At the RPBE//rev-vdW-DF2 level, *BH₂ → *BH + *H over Rh(111) shows an activation barrier from the adsorbed reactant of 0.03 eV.
According to rev-vdW-DF2, the CH₂CHCHC adsorbate on a Mo/Si-terminated (110) slab of tetragonal MoSi₂ has a net Bader charge on the adsorbate of -2.31 e, a work function change on adsorption (one adsorbate per 1.25 nm²) of -0.23 eV and a highest harmonic wavenumber of the adsorbate of 3041 cm-1.
According to DD-r2SCAN, Fe on In's site in zinc-blende InP (F-43m) (net spin 5 μB at charge 0 and 4 μB at charge -1) (remark: this level is far from its measurements) has a mass-weighted displacement ΔQ between the charge states (0/-1) of 1.29 amu^½ Å and a largest displacement of an atom between the charge states (0/-1) of 0.03 Å.
According to B2GP-PLYP-D3(BJ)//ωB97X-D3(BJ), electron-impact ion-pair formation from gas-phase TeOF₂ giving TeF₂⁺ and O⁻ (remark: not checked against measurements) has a thermochemical threshold energy at 0 K of 12.16 eV.
At the rev-vdW-DF2 on r2SCAN+rVV10 geometries level, the reaction Si-O + NH3 → Si-NH2 + H-O of one molecule with one Si-O bond in Si₂N₂O with an amorphous structure (single site chosen for a low-energy transition state: bond length 1.63 Å, Si under attack with 3 O and 1 N neighbors, departing O with 2 Si neighbors and a bond angle of 122°) (remark: not checked against measurements; a learned potential made the glass) shows an energy of the molecule beside the bond before it reacts (relative to the free gas and the empty glass) of -0.97 eV.
According to B3LYP-D4/C-PCM with 12 explicit outer waters, [Hf(C₂H₅NO₂)(OH)₄(H₂O)] (solvent: water) (octahedral, singlet, ligand bound by 1 carboxyl O, protonated at amine N; ligand, in any protonation state: glycinate) has a mean bond length from Hf to the ligand's carboxyl O of 2.189 Å, a mean bond length from Hf to hydroxide of 2.065 Å, a mean bond length from Hf to water of 2.316 Å, a number of hydrogen bonds donated to the outer waters of 6 and a number of hydrogen bonds accepted from the outer waters of 6.
At the HSE06 level, the Cr interstitial (Crᵢ) in α-aluminum fluoride shows a distance from the Cr atom to its nearest neighbour, F (charge +2) of 1.98 Å and a distance from the Cr atom to its nearest neighbour, F (charge +1) of 2.17 Å.
According to r2SCAN+rVV10, the etch reaction CoCl2(s) + DME(g) → CoCl2(DME)(g) (DME = 1,2-dimethoxyethane) of CoCl₂(s) (R-3m) has an overall reaction energy per atom removed of 0.78 eV.
According to optB88-vdW//r2SCAN+rVV10, the reaction Si2Cl6 → Si2Cl5* + Cl* at a full inhibitor layer of butanethiol (bound by BuSH → C4H9* + S* + ½ H2; 2.7 per nm²) on bare W(110) slab (1.48 nm² supercell) (remark: not checked against measurements; an unconfirmed saddle) has a transition-state energy (relative to the separated reactants) of 0.02 eV, an activation barrier (from the adsorbed state) of 0.88 eV and a shift of the transition-state energy by the inhibitor (inhibited less uninhibited surface, each at its best site) of 0.53 eV.
At the r2SCAN level, an O atom (bonded to 1 In, 1 Ga and 1 Zn; to 1 In, 1 Ga and 2 Zn without the defect; 3.61 Å from the defect) at an O vacancy holding one H (charge -1; as H on metal; the missing O was bonded to 1 In, 1 Ga and 1 Zn; nearest metals In at 2.0 Å, Zn at 2.1 Å, Ga at 2.6 Å, Ga at 3.2 Å and Zn at 3.5 Å) in a-InGaZnO (In:Ga:Zn = 1:2:1) (remark: such values missed their lab check; a learned potential made the glass; metals trap two of the electrons, and in HSE06 such forms are almost never as stable as charge +1; includes a lasting rearrangement of the glass) shows a quadrupole coupling C_Q of ¹⁷O of 2.52 MHz and a field-gradient asymmetry η of 0.14.
At the HISS level, the N vacancy (V_{N}) in wurtzite aluminum nitride (N↑ − N↓ equivalent to 1 μB at q = +2 and 0 μB at q = +1) (remark: such values missed their lab check) shows a vertical emission energy if radiative (electron capture at charge +2) of 3.82 eV, a vertical photoionization energy (electron release from charge +1) of 6.33 eV, a vertical emission energy if radiative (hole capture at charge +1) of 0.29 eV and a vertical photoionization energy (hole release from charge +2) of 2.80 eV.
At the RPBE + a wind-force scattering model level, the vacancy-mediated Ni self-diffusion jump in orthorhombic Ni₂Si (dinickel silicide) (Pnma) (2.54 Å hop, Δr = (-0.29, -0.5, 0.15) in fractional coordinates, Ni 4c site (NN Si, 2.32 Å) → Ni 4c site (NN Si, 2.29 Å)) (remark: the same calculation in r2SCAN missed its lab check; its sign is often wrong in transition metals) shows an electron-wind coefficient K, the wind's effective charge times the resistivity (negative if pushed along the electron flow) (current along the jump) of -138 μΩ cm.
At the LDA on r2SCAN+rVV10 geometries level, La replacing Al at the 180° (213̄0) DW in wurtzite-phase AlN (IDB* inversion domain boundary, kinks every 2½ unit cells, wall step by motion of these kinks, defect charge 0, 1 defect per 82 Å² of wall) (remark: not checked against measurements) shows a barrier for the wall to step through the defect (easier direction) of 0.684 eV, a barrier for the wall to step through the defect (harder direction) of 0.751 eV, a highest overall climb for the wall to pass the defect (easier direction) of 1.149 eV, a highest overall climb for the wall to pass the defect (harder direction) of 1.178 eV and a barrier for the same area of wall without the defect of 0.976 eV.
At the PBEsol ΔSCF on r2SCAN+rVV10 geometries level, a Ta atom (in Cl4Ta; bonded to 4 Cl, and to 2 Ru of the surface) of the adsorbed product of the step TaCl5 → TaCl4* + Cl* on Ru(0001) (clean surface) (adsorption density 0.99 nm⁻²) (remark: not checked against measurements; the product may have lower forms; less sure for a transition metal in a compound) shows a core-level Ta 4f7/2 binding-energy shift (relative to Ta bonded to 5 Cl in gaseous TaCl5, after adding the adsorbate-free surface's work function) of -4.20 eV.
At the ωB97M-V/SMD//B3LYP-D4 level, the first transition state in the aqueous cleavage of the Si-O bond of SiF3-OSO2OH (a cluster model of SiO2 in sulfuric acid) by HF (3 further explicit waters, etchant at 1 mol/L, associative path; at this point: Si-F forms and 2 H transfers) shows a Si-O Wiberg bond order (bond to the leaving group) of 0.71, an intrinsic atomic orbital charge on the central Si of 2.09 e, an intrinsic atomic orbital charge on the leaving O of -0.96 e and a Si-F Wiberg bond order (forming bond) of 0.19.
At the transition-state theory on r2SCAN+rVV10 level, the reaction Cl* + H* → HCl(g) (recombinative desorption) at two bonded surface atoms (Si-Cl and Si-H) on Si(110) surface with its remaining dangling bonds terminated by H (1.25 nm² surface cell) (remark: this method missed its lab check on barriers; the products lie above the transition state) shows a log10 of the rate constant of crossing the barrier in s⁻¹ (400 °C) of -7.1, a log10 of the rate constant of crossing the barrier in s⁻¹ (600 °C) of -2.3, a log10 of the rate constant of crossing the barrier in s⁻¹ (800 °C) of 0.7 and a log10 of the rate constant of crossing the barrier in s⁻¹ (1000 °C) of 2.8.
At the PBEsol level, Ni segregant at the N-terminated Cu(111)/TiN(111) coincidence interface (1 solute per 0.66 nm², 4:3 surface unit cell match, twist angle 30°, TiN strain -2.4% and -2.4%) (remark: not checked against measurements; an idealized interface, with no sites tried inside the TiN) shows a segregation energy from a substitutional site in bulk Cu (negative if bound) (most stable site) of -0.11 eV.
According to HISS, a Si dangling bond bonded to two O atoms and one Si atom near the interface between SiO₂ and Si(001) in model 2 (0.9 Å into the amorphous SiO2 from interface 1, total charge 0, reaction: Si-H + HF → Si-F + H2) (remark: one path at one site in one model; the reactants have a lower arrangement; not checked against measurements) has an energy of the initial state relative to the neutral passivated site alone and HF in the gas of 0.10 eV.
According to RPBE-D3//r2SCAN+rVV10, SiH2(NEt2)2 adsorbed on amorphous Si3N4 with 4.3 NH2 and 4.3 NH per nm² (molecularly adsorbed at 0.43 per nm²) (remark: not checked against measurements; one small patch, and a learned potential made the glass; the surface is metastable, as it has a lower form) has an adsorption energy (negative if bound) of -0.93 eV.
According to PBE0-D3(BJ)//ωB97X-D3(BJ), gaseous GaMe(O2CH) (name: (formato)(methyl)gallium) (remark: not checked against measurements) has a vertical ionization energy of 7.89 eV, an adiabatic ionization energy of 6.70 eV, a vertical electron affinity of 0.94 eV, an adiabatic electron affinity of 1.56 eV and an anion vertical detachment energy of 2.10 eV.
At the non-spin-polarized r2SCAN+rVV10//rev-vdW-DF2 in VASP level, *CCHCH₂CCCH₂CH₂CHO → *CCHCH₂CCCH₂CH₂CO + *H over Ir(211) (remark: the same calculation in rev-vdW-DF2 missed its lab check; these minima needn't be the lowest) shows a forward barrier from the local minimum just before the transition state of 0.347 eV and a reverse barrier from the local minimum just after the transition state of 0.522 eV.
According to r2SCAN, fcc Cu Σ3(112)[11̄0] symmetrical tilt grain boundary with Cl solute (most stable site, solute coverage of 1 atom per 0.63 nm²) has a shortest Cl-Cu distance from the solute of 2.39 Å, a Bader charge of the Cl solute of -0.61 e and a Voronoi volume of the Cl solute of 13.7 Å³.
According to r2SCAN, the Σ3 (11-1)/(-1-15)[1-10] asymmetric tilt grain boundary in fcc Ag (remark: not checked against measurements; a lower structure may exist; may depend on the cell's size; the boundary is a wide layer) has a work of separation of 1.57 J/m².
According to HSE06 ΔSCF on r2SCAN+rVV10 geometries, a C atom (in C4H10O3P; bonded to 2 H, C and P) of reacted BuPO3H2 (split into C4H10O3P (on Hf) and H (on O)) on hydroxyl-covered monoclinic HfO₂(1̄11) with OH densities of 2.3 nm⁻² (terminal) and 2.3 nm⁻² (bridging) (adsorption density 0.76 nm⁻²) (remark: its lab check passed, but had no case like this; other products may be lower) has a core-level C 1s binding energy (from the vacuum level of the adsorbate-free surface, calibrated to one measured line) of 290.33 eV.